First-principles data

r2SCAN+SOC predicts that Ag₄AuSn (C2) has a mean density of states in a window of roughly ±0.2 eV centred on EF of 0.246 states/eV per atom.

PET-OMAD-S (machine-learned potential) predicts that InAl3As2Sb2 (R3m) has a ΔHf of -0.2 eV/atom.

PBEsol gives Mn2RhB2 (Cmmm) an aggregate compressional wave velocity VP of 7.289 km s⁻¹, a vt (polycrystal) of 4.061 km s⁻¹ and a θD^el of 640.1 K.

HSE06 gives MgTaZn₂ (Fm3̄m) a lowest optical phonon frequency at Γ (imaginary shown as negative) of 147.1 cm^-1.

r2SCAN gives CsSrH2F (P4/mmm) (at 0.5 GPa) (remark: without LO-TO splitting) a highest-frequency Γ mode without LO–TO splitting of 1086 cm^-1.

HSE06 gives Ni3Zn3Ga (R-3m) (remark: doubtful) a mean density of states in a window of roughly ±0.2 eV centred on EF of 0.264 states/eV per atom.

PBEsol gives YCuSnSe2S (Cc) a V/N of 22 Å3/atom.

r2SCAN+rVV10 predicts that PbGe₃O₈ (P2/m) has an effective mass of electrons of 0.21 mₑ.